{"compound": "Heusler GaPd2Sc", "method": "PET-OMAD-S (machine-learned potential)", "longitudinal sound velocity v_l (polycrystalline) [km/s]": 4.419, "isotropic aggregate V_S [km/s]": 1.764, "Debye temperature from elastic constants [K]": 238.2}
{"compound": "Sn3Si5", "space_group": "P-43m, cubic", "method": "PET-OMAD-S (machine-learned potential)", "longitudinal sound velocity v_l (polycrystalline) [km/s]": 5.056, "isotropic aggregate V_S [km/s]": 2.744, "Debye temperature from elastic constants [K]": 311.9}
{"compound": "c-boron nitride", "system": "-1% uniaxial strain along [110]", "method": "PBEsol", "longitudinal sound velocity v_l (polycrystalline) [km/s]": 16.14, "isotropic aggregate V_S [km/s]": 10.54, "Debye temperature from elastic constants [K]": 1913, "experiment": "unstrained BN (zinc blende, F-43m): longitudinal speed of sound 16000 m/s (orientational average, inelastic X-ray scattering), transverse speed of sound 10780 m/s (average calculated from measured elastic moduli); unstrained BN (zincblende, F-43m): Debye temperature 1700 K"}
{"compound": "gray tin (tin)", "system": "+1.5% biaxial strain in the (001) plane", "method": "PBEsol", "longitudinal sound velocity v_l (polycrystalline) [km/s]": 3.478, "isotropic aggregate V_S [km/s]": 1.945, "Debye temperature from elastic constants [K]": 196.4, "experiment": "unstrained Sn (I41/amd): longitudinal speed of sound 3.32 km/s (298 K), transverse speed of sound 1670 m/s (298 K, rolled); unstrained Sn (gray, Fd-3m): Debye temperature 210 K (calorimetric, low-temperature limit)"}
{"compound": "half-Heusler NbFeBi", "space_group": "F-43m", "method": "PET-OMAD-S (machine-learned potential)", "longitudinal sound velocity v_l (polycrystalline) [km/s]": 4.625, "isotropic aggregate V_S [km/s]": 2.308, "Debye temperature from elastic constants [K]": 293.8}
{"compound": "TlCa", "space_group": "R-3m, rhombohedral", "method": "PET-OMAD-S (machine-learned potential)", "longitudinal sound velocity v_l (polycrystalline) [km/s]": 2.771, "isotropic aggregate V_S [km/s]": 1.474, "Debye temperature from elastic constants [K]": 161.5}
{"compound": "ZnGeN2", "space_group": "R-3m", "system": "+2.4% biaxial strain in the (0001) plane", "method": "PBEsol", "longitudinal sound velocity v_l (polycrystalline) [km/s]": 6.442, "isotropic aggregate V_S [km/s]": 3.425, "Debye temperature from elastic constants [K]": 531.8}
{"compound": "CuAg3I4", "space_group": "P-43m", "method": "PBEsol", "longitudinal sound velocity v_l (polycrystalline) [km/s]": 2.858, "isotropic aggregate V_S [km/s]": 1.171, "Debye temperature from elastic constants [K]": 125.0}
{"compound": "LuPd3", "space_group": "Pm-3m", "method": "PET-OMAD-S (machine-learned potential)", "longitudinal sound velocity v_l (polycrystalline) [km/s]": 4.452, "isotropic aggregate V_S [km/s]": 2.398, "Debye temperature from elastic constants [K]": 314.4}
{"compound": "zincblende cadmium telluride", "space_group": "F-43m, cubic", "method": "PBEsol", "longitudinal sound velocity v_l (polycrystalline) [km/s]": 3.210, "isotropic aggregate V_S [km/s]": 1.544, "Debye temperature from elastic constants [K]": 159.2, "experiment": "longitudinal speed of sound 3.35 km/s (zincblende), transverse speed of sound 1.7 km/s (zincblende, 300 K), Debye temperature 162.7 K (single crystal, from elastic constants)"}
{"compound": "AlGaN2", "space_group": "R3m, rhombohedral", "system": "-0.8% biaxial strain in the (0001) plane", "method": "PBEsol", "longitudinal sound velocity v_l (polycrystalline) [km/s]": 8.601, "isotropic aggregate V_S [km/s]": 4.824, "Debye temperature from elastic constants [K]": 722.9}
{"compound": "antifluorite magnesium silicide", "method": "PBEsol", "longitudinal sound velocity v_l (polycrystalline) [km/s]": 7.667, "isotropic aggregate V_S [km/s]": 4.814, "Debye temperature from elastic constants [K]": 571.3, "experiment": "Debye temperature 398 K"}
{"compound": "B1 yttrium monosulfide", "method": "MACE-MPA-0 (machine-learned potential)", "longitudinal sound velocity v_l (polycrystalline) [km/s]": 5.702, "isotropic aggregate V_S [km/s]": 3.184, "Debye temperature from elastic constants [K]": 381.0, "experiment": "longitudinal speed of sound 5794 m/s (NaCl type, polycrystal), transverse speed of sound 3181 m/s (NaCl type, polycrystal), Debye temperature 358 K (single crystal, calorimetric, low-temperature specific heat)"}
{"compound": "CsCl-type ruthenium aluminide", "method": "PET-OMAD-S (machine-learned potential)", "longitudinal sound velocity v_l (polycrystalline) [km/s]": 6.453, "isotropic aggregate V_S [km/s]": 3.499, "Debye temperature from elastic constants [K]": 492.4}
{"compound": "NiHfGe", "space_group": "F-43m, cubic", "method": "PET-OMat-S (machine-learned potential)", "longitudinal sound velocity v_l (polycrystalline) [km/s]": 4.974, "isotropic aggregate V_S [km/s]": 2.867, "Debye temperature from elastic constants [K]": 371.2}
{"compound": "Heusler InAu2Y", "space_group": "Fm-3m, cubic", "method": "PET-OMAD-S (machine-learned potential)", "longitudinal sound velocity v_l (polycrystalline) [km/s]": 3.317, "isotropic aggregate V_S [km/s]": 1.448, "Debye temperature from elastic constants [K]": 178.3}
{"compound": "AgI", "space_group": "F-43m", "method": "PET-OMAD-S (machine-learned potential)", "longitudinal sound velocity v_l (polycrystalline) [km/s]": 2.582, "isotropic aggregate V_S [km/s]": 0.902, "Debye temperature from elastic constants [K]": 94.48, "experiment": "longitudinal speed of sound 2.28 km/s (B3, polycrystal), transverse speed of sound 0.86 km/s (B3, polycrystal), Debye temperature 134 K (zincblende)"}
{"compound": "Sc3PtAu2", "space_group": "P-3m1", "method": "PBEsol", "longitudinal sound velocity v_l (polycrystalline) [km/s]": 4.105, "isotropic aggregate V_S [km/s]": 1.955, "Debye temperature from elastic constants [K]": 248.1}
{"compound": "TiAl3-type Ga3Ta", "method": "r2SCAN", "longitudinal sound velocity v_l (polycrystalline) [km/s]": 5.030, "isotropic aggregate V_S [km/s]": 2.954, "Debye temperature from elastic constants [K]": 390.6}
{"compound": "ZnBeS2", "space_group": "P3m1, trigonal", "system": "+1% uniaxial strain along [0001]", "method": "PBEsol", "longitudinal sound velocity v_l (polycrystalline) [km/s]": 6.457, "isotropic aggregate V_S [km/s]": 3.610, "Debye temperature from elastic constants [K]": 467.7}
{"compound": "cubic aluminum antimonide", "system": "+4.5% biaxial strain in the (001) plane", "method": "PBEsol", "longitudinal sound velocity v_l (polycrystalline) [km/s]": 4.452, "isotropic aggregate V_S [km/s]": 2.603, "Debye temperature from elastic constants [K]": 275.6, "experiment": "unstrained AlSb (F-43m): longitudinal speed of sound 4.85 km/s (298 K), transverse speed of sound 2.84 km/s; unstrained AlSb (zincblende, F-43m): Debye temperature 292 K (300 K)"}
{"compound": "Mo3Ag", "space_group": "Pm-3m", "method": "MACE-MPA-0 (machine-learned potential)", "longitudinal sound velocity v_l (polycrystalline) [km/s]": 5.466, "isotropic aggregate V_S [km/s]": 2.215, "Debye temperature from elastic constants [K]": 296.7}
{"compound": "Al2PSb", "space_group": "P-4m2, tetragonal", "system": "-0.75% uniaxial strain along [001]", "method": "PBEsol", "longitudinal sound velocity v_l (polycrystalline) [km/s]": 5.742, "isotropic aggregate V_S [km/s]": 3.197, "Debye temperature from elastic constants [K]": 365.5}
{"compound": "lithium magnesium nitride (LiMgN)", "space_group": "F-43m, cubic", "method": "PET-OMAD-S (machine-learned potential)", "longitudinal sound velocity v_l (polycrystalline) [km/s]": 9.300, "isotropic aggregate V_S [km/s]": 5.779, "Debye temperature from elastic constants [K]": 873.1}
{"compound": "zincblende beryllium sulfide", "system": "-0.5% uniaxial strain along [110]", "method": "PBEsol", "longitudinal sound velocity v_l (polycrystalline) [km/s]": 8.803, "isotropic aggregate V_S [km/s]": 5.244, "Debye temperature from elastic constants [K]": 715.4}
{"compound": "InAl2BN4", "space_group": "P-42m", "system": "+1% uniaxial strain along [001]", "method": "PBEsol", "longitudinal sound velocity v_l (polycrystalline) [km/s]": 8.717, "isotropic aggregate V_S [km/s]": 4.947, "Debye temperature from elastic constants [K]": 753.9}
{"compound": "β-lithium antimonide", "system": "-1.5% uniaxial strain along [111]", "method": "PBEsol", "longitudinal sound velocity v_l (polycrystalline) [km/s]": 4.589, "isotropic aggregate V_S [km/s]": 2.862, "Debye temperature from elastic constants [K]": 366.3}
{"compound": "Mo2NbZr", "space_group": "Fm-3m, cubic", "method": "MACE-MPA-0 (machine-learned potential)", "longitudinal sound velocity v_l (polycrystalline) [km/s]": 5.237, "isotropic aggregate V_S [km/s]": 1.692, "Debye temperature from elastic constants [K]": 219.3}
{"compound": "RuTaSb", "space_group": "F-43m, cubic", "method": "PET-OMAD-S (machine-learned potential)", "longitudinal sound velocity v_l (polycrystalline) [km/s]": 4.802, "isotropic aggregate V_S [km/s]": 2.231, "Debye temperature from elastic constants [K]": 279.6}
{"compound": "potassium hydride (KH)", "space_group": "Fm-3m, cubic", "method": "PET-OMAD-S (machine-learned potential)", "longitudinal sound velocity v_l (polycrystalline) [km/s]": 4.339, "isotropic aggregate V_S [km/s]": 2.670, "Debye temperature from elastic constants [K]": 312.9}
{"compound": "potassium auride oxide (K3AuO)", "space_group": "Pm-3m, cubic", "system": "-1% biaxial strain in the (001) plane", "method": "PBEsol", "longitudinal sound velocity v_l (polycrystalline) [km/s]": 3.184, "isotropic aggregate V_S [km/s]": 1.817, "Debye temperature from elastic constants [K]": 199.0}
{"compound": "Ca2SeS", "space_group": "P4/mmm", "method": "PBEsol", "longitudinal sound velocity v_l (polycrystalline) [km/s]": 5.675, "isotropic aggregate V_S [km/s]": 3.380, "Debye temperature from elastic constants [K]": 386.7}